Calculated properties

Within HSE06 on r2SCAN geometries, an In atom (bonded to 5 O at 2.05 to 2.40 Å) in amorphous In2O3 (melt-quench model no. 2, without defects) (remark: such values missed their lab check, which had only other elements; a learned potential made the glass; the sign means little, as η is near 1) is found to have a ¹¹⁵In nuclear quadrupole coupling constant (C_Q) of -235 MHz.
An In atom (bonded to 5 O; 3.17 Å from the defect) at an O vacancy holding one H (charge +1; as H on metal; the missing O was bonded to 3 In and 1 Ga; nearest metals Ga at 1.7 Å, In at 2.3 Å, In at 2.6 Å, In at 2.7 Å and In at 3.3 Å) in amorphous In-Ga-Zn oxide (In:Ga:Zn = 3:1:1) was studied in LAK on r2SCAN geometries (remark: such values missed their lab check, which had only other elements; a learned potential made the glass), where its ¹¹⁵In nuclear quadrupole coupling constant (C_Q) equals 227 MHz.
An In atom (bonded to 5 O and 1 H; to 6 O without the defect; 1.92 Å from the defect) at interstitial H (charge -1; as H on metal; nearest metals Zn at 1.6 Å, In at 1.9 Å, Ga at 2.8 Å, In at 2.9 Å and In at 2.9 Å) in amorphous In-Ga-Zn-O (In:Ga:Zn = 1:2:1) was studied in LAK on r2SCAN geometries (remark: such values missed their lab check, which had only other elements; a learned potential made the glass; usually not the lowest form at this charge), where its ¹¹⁵In nuclear quadrupole coupling constant (C_Q) equals 109 MHz.
An In atom (bonded to 5 O and 1 H; to 6 O without the defect; 2.04 Å from the defect) at an O vacancy holding two H (charge +2; as one H on metal and a hydroxyl; the missing O was bonded to 3 In; nearest metals In at 1.8 Å, In at 2.3 Å, In at 2.3 Å, In at 3.2 Å and In at 3.6 Å) in amorphous In-Ga-Zn-O (In:Ga:Zn = 10:1:1) was studied in HSE06 on r2SCAN geometries (remark: such values missed their lab check, which had only other elements; a learned potential made the glass), where its ¹¹⁵In nuclear quadrupole coupling constant (C_Q) equals -169 MHz.
Within LAK on r2SCAN geometries, an In atom (bonded to 5 O; 3.47 Å from the defect) at an O vacancy holding one H (charge -1; as H on metal; the missing O was bonded to 3 In; nearest metals In at 2.0 Å, In at 2.6 Å, In at 2.9 Å, Zn at 3.1 Å and In at 3.6 Å) in low-density a-InGaZnO4 (ρ = 4.75 g/cm³) (remark: such values missed their lab check, which had only other elements; a learned potential made the glass; metals trap two of the electrons, and in HSE06 such forms are almost never as stable as charge +1) is found to have a ¹¹⁵In nuclear quadrupole coupling constant (C_Q) of 241 MHz.
An In atom (bonded to 6 O; 2.73 Å from the defect) at interstitial H (charge +1; as a hydroxyl; nearest metals Zn at 2.4 Å, Zn at 2.5 Å, In at 2.6 Å, In at 2.7 Å and In at 2.9 Å) in amorphous In-Zn-O with In:Zn = 2:1 was studied in HSE06 on r2SCAN geometries (remark: such values missed their lab check, which had only other elements; a learned potential made the glass), where its ¹¹⁵In nuclear quadrupole coupling constant (C_Q) equals -144 MHz.
Within LAK on r2SCAN geometries, an In atom (bonded to 5 O and 1 H; to 6 O without the defect; 2.07 Å from the defect) at an O vacancy holding one H (charge +1; as H on metal; the missing O was bonded to 2 In and 1 Ga; nearest metals In at 2.1 Å, In at 2.1 Å, Ga at 2.8 Å, Zn at 3.7 Å and Ga at 3.9 Å) in amorphous In-Ga-Zn-O (In:Ga:Zn = 2:1:1) (remark: such values missed their lab check, which had only other elements; a learned potential made the glass; includes a lasting rearrangement of the glass) is found to have a ¹¹⁵In nuclear quadrupole coupling constant (C_Q) of 168 MHz.
Within DFT-r2SCAN, an In atom (bonded to 5 O at 2.08 to 2.24 Å) (the lower in coupling of 2 such) in amorphous In-Ga-Zn-O (In:Ga:Zn = 5:1:3) (melt-quench model no. 2, without defects) (remark: such values missed their lab check, which had only other elements; a learned potential made the glass; the sign means little, as η is near 1) is found to have a ¹¹⁵In nuclear quadrupole coupling constant (C_Q) of -273 MHz and a η (EFG) of 0.96.
Within LAK on r2SCAN geometries, an In atom (bonded to 6 O; 3.77 Å from the defect) at an O vacancy (charge 0; the missing O was bonded to 2 In and 2 Ga; nearest metals In at 1.9 Å, Ga at 2.2 Å, In at 2.3 Å, Ga at 2.4 Å and In at 2.9 Å) in amorphous In-Ga-Zn-O (In:Ga:Zn = 3:2:1) (remark: such values missed their lab check, which had only other elements; a learned potential made the glass) is found to have a ¹¹⁵In nuclear quadrupole coupling constant (C_Q) of 250 MHz.
Within HSE06 on r2SCAN geometries, an In atom (bonded to 5 O at 2.08 to 2.22 Å) in amorphous In-Zn-O with In:Zn = 1:5 (melt-quench model no. 1, without defects) (remark: such values missed their lab check, which had only other elements; a learned potential made the glass) is found to have a ¹¹⁵In nuclear quadrupole coupling constant (C_Q) of 304 MHz.
An In atom (with a share of the trapped electrons; neighbours O at 2.21, 2.21 and 2.26 Å; nearest metal In at 3.15 Å; 3.88 Å from the defect) at interstitial H (charge -1; as a hydroxyl; nearest metals In at 2.6 Å, In at 2.6 Å, In at 2.8 Å, Zn at 3.1 Å and In at 3.2 Å) in amorphous In-Ga-Zn-O (In:Ga:Zn = 2:2:1) was studied in DFT-r2SCAN (remark: such values missed their lab check, which had only other elements; a learned potential made the glass; metals trap two of the electrons, and in HSE06 such forms are almost never as stable as charge +1; includes a lasting rearrangement of the glass; the sign means little, as η is near 1), where its ¹¹⁵In nuclear quadrupole coupling constant (C_Q) equals -219 MHz and its η (EFG) equals 0.94.
Within DFT-r2SCAN, an In atom (with a share of the trapped electrons; neighbours O at 2.15, 2.16, 2.30, 2.37 and 2.48 Å; nearest metal In at 2.82 Å; 2.36 Å from the defect) at interstitial H (charge -1; as a hydroxyl; nearest metals In at 2.4 Å, Zn at 2.5 Å, In at 2.5 Å, In at 2.8 Å and In at 2.9 Å) in amorphous In-Ga-Zn oxide (In:Ga:Zn = 4:1:1) (remark: such values missed their lab check, which had only other elements; a learned potential made the glass; metals trap two of the electrons, and in HSE06 such forms are almost never as stable as charge +1; includes a lasting rearrangement of the glass) is found to have a ¹¹⁵In nuclear quadrupole coupling constant (C_Q) of -281 MHz and a η (EFG) of 0.67.
An In atom (with a share of the trapped electrons; neighbours O at 2.17, 2.20, 2.26 and 2.28 Å; nearest metal In at 3.18 Å; 5.02 Å from the defect) at interstitial H (charge -1; as a hydroxyl; nearest metals Zn at 2.5 Å, In at 2.7 Å, In at 2.7 Å, In at 2.9 Å and Ga at 3.1 Å) in amorphous In-Ga-Zn-O (In:Ga:Zn = 4:2:3) was studied in LAK on r2SCAN geometries (remark: such values missed their lab check, which had only other elements; a learned potential made the glass; it may ionize in a larger cell; metals trap two of the electrons, and in HSE06 such forms are almost never as stable as charge +1), where its ¹¹⁵In nuclear quadrupole coupling constant (C_Q) equals 223 MHz and its η (EFG) equals 0.34.
An In atom (bonded to 6 O; 2.71 Å from the defect) at interstitial H (charge +1; as a hydroxyl; nearest metals Zn at 2.2 Å, Zn at 2.5 Å, Zn at 2.5 Å, In at 2.7 Å and Zn at 3.1 Å) in amorphous In-Ga-Zn-O (In:Ga:Zn = 1:1:2) was studied in LAK on r2SCAN geometries (remark: such values missed their lab check, which had only other elements; a learned potential made the glass), where its ¹¹⁵In nuclear quadrupole coupling constant (C_Q) equals -305 MHz.
Within DFT-r2SCAN, an In atom (bonded to 6 O; 3.50 Å from the defect) (the higher in coupling of 2 such) at an O vacancy holding two H (charge +2; as one H on metal and a hydroxyl; the missing O was bonded to 1 In and 2 Ga; nearest metals Ga at 1.7 Å, Ga at 2.2 Å, In at 2.4 Å, In at 3.2 Å and Ga at 3.4 Å) in amorphous In-Ga-O with In:Ga = 3:1 (remark: such values missed their lab check, which had only other elements; a learned potential made the glass; includes a lasting rearrangement of the glass) is found to have a ¹¹⁵In nuclear quadrupole coupling constant (C_Q) of 243 MHz and a η (EFG) of 0.88.
Within DFT-r2SCAN, an In atom (bonded to 5 O; to 6 O without the defect; 2.37 Å from the defect) at an O vacancy (charge 0; the missing O was bonded to 3 In and 1 Zn; nearest metals Zn at 1.5 Å, In at 2.0 Å, In at 2.4 Å, In at 2.7 Å and In at 3.4 Å) in amorphous In-Ga-Zn-O (In:Ga:Zn = 3:1:2) (remark: such values missed their lab check, which had only other elements; a learned potential made the glass; includes a lasting rearrangement of the glass) is found to have a ¹¹⁵In nuclear quadrupole coupling constant (C_Q) of 342 MHz and a η (EFG) of 0.27.
An In atom (bonded to 6 O at 2.07 to 2.25 Å) in amorphous In-Ga oxide (In:Ga = 2:1) (defect-free, quenched sample 2) was studied in LAK on r2SCAN geometries (remark: such values missed their lab check, which had only other elements; a learned potential made the glass), where its ¹¹⁵In nuclear quadrupole coupling constant (C_Q) equals -244 MHz.
An In atom (bonded to 6 O; 3.72 Å from the defect) at an O vacancy (charge +2; the missing O was bonded to 2 Ga and 1 Zn; nearest metals Zn at 1.6 Å, Ga at 2.4 Å, Ga at 2.7 Å, Zn at 3.5 Å and Ga at 3.5 Å) in amorphous In-Ga-Zn-O (In:Ga:Zn = 2:3:1) was studied in HSE06 on r2SCAN geometries (remark: such values missed their lab check, which had only other elements; a learned potential made the glass), where its ¹¹⁵In nuclear quadrupole coupling constant (C_Q) equals 184 MHz.
An In atom (bonded to 5 O; 2.22 Å from the defect) at an O vacancy (charge +2; the missing O was bonded to 2 In and 2 Zn; nearest metals In at 2.0 Å, In at 2.2 Å, Zn at 2.7 Å, Zn at 3.2 Å and Zn at 3.7 Å) in amorphous In-Ga-Zn-O (In:Ga:Zn = 1:3:2) was studied in HSE06 on r2SCAN geometries (remark: such values missed their lab check, which had only other elements; a learned potential made the glass), where its ¹¹⁵In nuclear quadrupole coupling constant (C_Q) equals 362 MHz.
An In atom (bonded to 6 O; 3.76 Å from the defect) at interstitial H (charge -1; as a hydroxyl; nearest metals Zn at 2.1 Å, In at 2.5 Å, In at 2.5 Å, In at 2.6 Å and In at 3.2 Å) in amorphous In-Zn-O with In:Zn = 5:1 was studied in LAK on r2SCAN geometries (remark: such values missed their lab check, which had only other elements; a learned potential made the glass; it may ionize in a larger cell; metals trap two of the electrons, and in HSE06 such forms are almost never as stable as charge +1), where its ¹¹⁵In nuclear quadrupole coupling constant (C_Q) equals -188 MHz.
An In atom (bonded to 5 O; 3.45 Å from the defect) at interstitial H (charge -1; as H on metal; nearest metals Zn at 1.6 Å, Zn at 1.7 Å, In at 2.7 Å, In at 3.4 Å and Ga at 3.6 Å) in amorphous In-Ga-Zn-O (In:Ga:Zn = 5:1:6) was studied in LAK on r2SCAN geometries (remark: such values missed their lab check, which had only other elements; a learned potential made the glass; usually not the lowest form at this charge; includes a lasting rearrangement of the glass), where its ¹¹⁵In nuclear quadrupole coupling constant (C_Q) equals 359 MHz.
Within HSE06 on r2SCAN geometries, an In atom (bonded to 5 O; 3.92 Å from the defect) at interstitial H (charge -1; as H on metal; nearest metals Zn at 1.6 Å, Zn at 1.7 Å, In at 2.7 Å, Zn at 2.7 Å and In at 2.8 Å) in amorphous In-Zn-O with In:Zn = 1:3 (remark: such values missed their lab check, which had only other elements; a learned potential made the glass; usually not the lowest form at this charge) is found to have a ¹¹⁵In nuclear quadrupole coupling constant (C_Q) of 275 MHz.